Simulation summary

[r2SCAN+rVV10] Mg4CdTe5 (I-4), (120) surface: specific surface energy = 0.5 J m-2
[r2SCAN] (01-11) BaY6Si3B6O24F2 surface (No. 156): specific surface energy = 1.4 J m-2
[PBEsol] (11-23) PdAu6 surface (No. 166): specific surface energy = 1.3 J m-2
[r2SCAN] (1 1 2) HfIrCu surface (No. 74): specific surface energy = 2.2 J m-2
[r2SCAN] W5Mo3 (P4/mmm), (001) surface: specific surface energy = 3.6 J m-2
[r2SCAN] (1 0 0) HgInGaS4 surface (No. 82): specific surface energy = 0.5 J m-2
[r2SCAN] (21-31) willemite-type Zn2GeO4 surface: specific surface energy = 1.0 J m-2
[r2SCAN] (2 1 1) ZrCu2Cd surface (No. 225): specific surface energy = 1.8 J m-2
[r2SCAN] (1 0 1) Ta4ZnB surface (No. 125): specific surface energy = 3.0 J m-2
[r2SCAN] (1 1 0) GdPd2O4 surface (No. 88): specific surface energy = 1.6 J m-2
[r2SCAN] Ba3Rh4Sn4 (I-43m), (310) surface: specific surface energy = 0.9 J m-2
[r2SCAN] (1 0 1) TiMnIr2 surface (No. 123): specific surface energy = 2.6 J m-2
[r2SCAN] (2 1 1) MgZr3 surface (No. 221): specific surface energy = 1.7 J m-2
[r2SCAN+rVV10] CaGdMg2 (Fm-3m), (111) surface: specific surface energy = 1.0 J m-2
[r2SCAN+rVV10] (24-61) CuSn15Te16 surface (No. 160): specific surface energy = 0.4 J m-2
[r2SCAN+rVV10] AgCdAlTe3 (I-42d), (105) surface (remark: perhaps lowered by a distortion): specific surface energy = 0.4 J m-2
[r2SCAN] (1 1 2) SrMgPt surface (No. 62): specific surface energy = 0.8 J m-2
[r2SCAN] (1 0 0) LiMg24Ni7O32 surface (No. 123): specific surface energy = 1.1 J m-2
[r2SCAN] (0 0 1) Lu2CoAl4Si2 surface (No. 139), without spin polarization: specific surface energy = 1.2 J m-2
[r2SCAN] ScNi4Zn (F-43m), (100) surface, no spin: specific surface energy = 2.1 J m-2
[r2SCAN] (2 1 1) FeB-type LaSi surface: specific surface energy = 0.9 J m-2
[r2SCAN+rVV10] (01-12) skutterudite Sn3Ir2Se3 surface (remark: may be polar): specific surface energy = 1.3 J m-2
[r2SCAN] (30-31) SmMgIn surface (No. 189): specific surface energy = 1.2 J m-2
[r2SCAN] (1 0 2) Ti2GaSi3 surface (No. 38): specific surface energy = 1.8 J m-2
[r2SCAN] Cu2ZnGeTe4 (I-42m), (001) surface: specific surface energy = 0.4 J m-2
[r2SCAN+rVV10] stephanite (Ag5SbS4), (1 1 1) facet: specific surface energy = 0.5 J m-2
[PBEsol] (1 1 0) L12 Ni3Ge surface, without spin polarization: specific surface energy = 2.4 J m-2
[r2SCAN] (3 0 1) YMg8Cu4 surface (No. 139): specific surface energy = 1.1 J m-2
[r2SCAN] (0 1 0) MnRhBi3 surface (No. 65): specific surface energy = 0.1 J m-2
[r2SCAN] (1 0 4) PdCu3Au4 surface (No. 123): specific surface energy = 1.2 J m-2
[r2SCAN] (2 0 1) Sr2InRuO6 surface (No. 12): specific surface energy = 1.4 J m-2
[r2SCAN] Mn2Fe5Al (R-3m), (11-20) surface: specific surface energy = 2.0 J m-2